When MnFe7 (space group Fm-3m) is calculated with SevenNet-l3i5 (machine-learned potential), the longitudinal wave speed cL in a polycrystal is 4.784 km s⁻¹, the polycrystalline transverse sound velocity is 2.692 km s⁻¹ and the Debye temperature from elastic wave velocities is 403.7 K.

We ran WC on Ti3Al (space group Pm-3m) (cell parameters taken from Ti3In) and found that its DOS within ~0.2 eV of EF is 1.141 states/eV per atom.

When Zn2HfO4 (space group C2/m) is calculated with MACE-MPA-0+D3(BJ) (machine-learned potential), the volume is 12.8 Å³ per atom.

We ran DFT-PBEsol on HfPdAgAl (space group F-43m) and found that its DOS within ~0.2 eV of EF is 0.397 states/eV per atom and its Fermi velocity averaged over the Fermi surface is 5.231 10⁵ m/s.